the study of a defect (r²SCAN, against HSE06's band edges, with one trapped carrier's self-interaction removed) run on Ba2RhNbO6 (space group Fm-3m), K on Ba's site finished: energy of formation of the defect with the Fermi energy at the gap centre, in the growth limit that favours it = -0.11 eV
r²SCAN+U run on beta-MnO2, element: O finished: O vacancy formation energy E_vac at the surface = 0.33 eV
r²SCAN+rVV10 run on ZnSe (space group Pbam) finished: crystallographic density Dx = 5.29 g/cm^3, energy relative to competing phases = 20 meV/atom, atomization energy per atom = 3.00 eV per atom [observed: ZnSe (F-43m): density 5.26 g/cm³ (theoretical density), cohesive energy 2.58 eV per atom (bulk 3D crystal)]
r2SCAN meta-GGA run on Ni12 Ti1 Zn3 (space group Im-3m) finished: maximum on-site magnetic moment = 0.43 μB, magnetisation μ0M = 0.28 T, magnitude of the spin polarization at the Fermi level = 54 %
r²SCAN+rVV10 run on C1 Na1 (space group Immm) finished: shear modulus = 26 GPa, E-modulus = 62 GPa
DD-r²SCANH with spin-orbit coupling run on Mg1 O6 Si1 W1 (space group P312) finished: calculated band gap = 4.3 eV
r2SCAN meta-GGA run on Sc3NiPt2 (space group P-3m1) finished: calculated band gap = 0.0 eV
r²SCAN+rVV10 run on As4 Cs1 Ge2 Ru8 Ta7 Te2 (space group R-3m) finished: average volume per atom = 19 Å^3/atom
r²SCAN+rVV10 run on L12 Cu3Ag (space group Pm-3m) finished: incompressibility = 151 GPa
r2SCAN meta-GGA run on Ga1 H3 Na1 (space group P2_1/c) finished: formation energy from the elements = -0.2 eV per atom
r2SCAN meta-GGA run on Hf3Os2Bi (space group P4/mmm) finished: net spin moment = 0.0 μB/atom
r2SCAN meta-GGA run on Ni1 Zn3 (1 1 1) (space group Pm-3m) (remark: on (111), nearest to Ni) finished: ΔE‡_diss from H2S(g) (r²SCAN) = 0.10 eV, Ea(H2S* dissociation, r2SCAN) = 0.22 eV, TS energy for H2S bond scission calculated with the r2SCAN meta-GGA = 0.1 eV, EFS(H2S dissociation, adjacent fragments, r²SCAN) = -0.82 eV